DFT results

## zinc-blende ZnTe
DFT (PBEsol) results
hole eff. mass (directional harmonic avg.): 0.185 m_0
experimental value: hole mass = 0.6 m_e (zinc blende, single value)

## CdAlGaS4 in I-4
DFT-LDA results
hole eff. mass (directional harmonic avg.): 0.463 m_0
E_mix (ref. CdGa₂S₄ and CdAl₂S₄, both I4̄): 0.544 meV/atom

## c-BN, biaxial ε∥ = -2%, (110) plane
DFT (PBEsol) results
hole eff. mass (directional harmonic avg.): 0.522 m_0
strain energy: 16.08 meV/atom
average of the two in-plane principal stresses (tension taken as positive): -22.19 GPa

## PtS in P42/mmc, -1.5% uniaxial strain along [001]
DFT (PBEsol) results
remark: doubtful
hole eff. mass (directional harmonic avg.): 0.337 m_0